First-principles data

We ran r²SCAN ΔSCF on r²SCAN+rVV10 geometries on an N atom (in C6H23HfN6Ti; bonded to 2 C and Ti; one of 3 alike) of the adsorbed product of the step Hf-N-H* + Ti(NMe2)4 → Hf-N-Ti(NMe2)3* + HNMe2 (earlier: HfCl4 binds at N-H and loses Cl as HCl, then NH3 replaces the grafted group's Cl with NH2, releasing HCl (three times)) on β-Si3N4(0001) with 6.0 NH2 and 6.0 NH per nm² (coverage 0.67 per nm²) (remark: its lab check passed, but had no case like this; the product may have lower forms) and found that its nitrogen 1s ionisation energy referred to the adsorbate-free surface's vacuum level after calibration against a single measured line is 400.98 eV, its N 1s binding energy shift relative to the substrate peak is 0.56 eV, its initial-state component of the N 1s binding energy shift with respect to the substrate line is 0.36 eV and its final-state component of the N 1s CLS (referenced to the substrate line) is 0.20 eV.

We ran LAK on r²SCAN geometries on a Zn atom (bonded to 5 O; 3.73 Å from the defect) at an O vacancy (charge +2; the missing O was bonded to 2 In, 1 Ga and 1 Zn; nearest metals Ga at 2.2 Å, Zn at 2.4 Å, In at 2.4 Å, In at 3.0 Å and Zn at 3.4 Å) in InGaZnO4 (amorphous) (remark: such values missed their lab check; a learned potential made the glass) and found that its QCC C_Q for Zn-67 is 16.7 MHz.

When a bilayer of GaSe-type In2SSe (S-In-In-Se from the bottom) on InSe in AbbA AbbA stacking (sites lettered from the bottom, anions in capitals, strained to a common lattice) is calculated with rev-vdW-DF2 (remark: not checked against measurements), the potential step (top vacuum minus bottom vacuum) is 235.9 mV.

We ran r²SCAN+rVV10 on a substrate-free film of 16 cation planes cut parallel to (210) from a halite-type MgO crystal (Fm-3m) (2×1 cell, with 2 HF taken up on each face per 39 Å² cell) (remark: not checked against measurements) and found that its layer-resolved ECoN averaged over both slab faces, cation layer 1 from the surface is 4.8, its layer-resolved ECoN averaged over both slab faces, cation layer 2 from the surface is 5.8, its layer-resolved ECoN averaged over both slab faces, cation layer 3 from the surface is 6.0, its layer-resolved ECoN averaged over both slab faces, cation layer 4 from the surface is 6.0, its layer-resolved ECoN averaged over both slab faces, cation layer 5 from the surface is 6.0 and its layer-resolved ECoN averaged over both slab faces, cation layer 6 from the surface is 6.0.

We ran HSE06 on V_O + S near the interface of a-SiO2 on a-InGaZnO4 (model 2) (1.2 Å into the amorphous InGaZnO4 from interface 1) (remark: one site in one model; includes a wider rearrangement of the stack; not checked against measurements) and found that its S binding energy at fixed charge state q = 0 (free-atom reference, positive = bound) is 5.01 eV.

When iPr-dad adsorbed on Ni(111) (iPr-dad: 1,4-diisopropyl-1,4-diazabutadiene) is calculated with rev-vdW-DF2, the ΔZPE of adsorption is 0 eV, the net adsorbate charge (Bader partitioning of the electron density) is -0.63 e, the adsorbate-induced work function change, one adsorbate per 1.32 nm² is -1.12 eV and the wavenumber of the stiffest harmonic adsorbate mode is 3013 cm-1.

When the elementary step MoI4* + SiH3* → MoI3* + SiH3I* on Si-terminated tetragonal MoSi2(112) is calculated with harmonic transition-state theory on rev-vdW-DF2 (remark: this method missed its lab check on barriers; a lower path, on which other bonds change too, may exist; no saddle, as the path falls straight to the products; further bonds break past the saddle), the log10 of the forward reaction rate per site in s⁻¹ at unit coverages and 200 °C is 8.1, the log10 of the forward reaction rate per site in s⁻¹ at unit coverages and 300 °C is 8.6, the log10 of the forward reaction rate per site in s⁻¹ at unit coverages and 400 °C is 8.9 and the log10(k_rev/s⁻¹) at 300 °C, per site at unit coverages is 2.8.

When ReCoB (space group Pnma) (r2SCAN structure, axes b < a < c) is calculated with r2SCAN, the product of bulk resistivity and electron mean free path for current along a, with constant mean free path is 23.5 ×10⁻¹⁶ Ω m², the (ρ₀λ)_b, constant mean free path is 8.40 ×10⁻¹⁶ Ω m², the ρλ along the c axis at constant λ is 16.6 ×10⁻¹⁶ Ω m² and the ρ×λ figure of merit (constant mean free path, from the isotropic average of the conductivity tensor) is 13.5 ×10⁻¹⁶ Ω m².